DFT results

Within DFT (r2SCAN), Ca8ZnCd3Si4 (space group No. 221) is found to have an enthalpy of mixing ΔH_mix from the Fm-3m end members Ca2ZnSi and Ca2CdSi of 0.524 meV atom⁻¹.